First-principles data

r2SCAN gives CaPb<sub>7</sub>Se<sub>8</sub> in Fmm2 (closely spaced impurity pair) an interaction energy of the pair (negative for attraction) of -0.007 eV.
PET-OMAD-S (machine-learned potential) gives Sc4Li2Al3Ga in Amm2 a bulk modulus of 57 GPa.
PET-OMat-S (machine-learned potential) predicts that K<sub>3</sub>Li<sub>4</sub>RbTe<sub>4</sub> in I4mm has a volume of 31.1 Å³ per atom.
r²SCAN+rVV10+SOC predicts that HNbPo<sub>2</sub> in R3m (remark: doubtful: it includes the strain energy of another functional's geometry) has a formation energy of -0.25 eV per atom.
HSE06 gives neutral V<sub>Mg</sub> in Au<sub>2</sub>CaMg<sub>2</sub> in P4/mmm (30 atoms/cell) a density of states within about 0.4 eV of the Fermi level of 0.377 states/eV per atom.
HSE06 gives neutral V<sub>Ti</sub> in N<sub>4</sub>NbTiZr<sub>2</sub> in P4mm (32 atoms/cell) a density of states within about 0.4 eV of the Fermi level of 0.301 states/eV per atom.
PBEsol gives N<sub>S</sub> in a sheet of Ga<sub>2</sub>SSe (1 out of 8) an electron affinity of 5.53 eV.
HSE06 gives Cd substituting for Mg (site 1 of 2) in clinopyroxene MgGeO3 in C2/c (1 in 8) a lattice constant a of 9.697 Å, a lattice constant b of 9.083 Å, a lattice constant c of 5.200 Å, a mean distance from the doped site to its 6 nearest neighbours of 2.251 Å and a change in volume per atom of 2.812 %.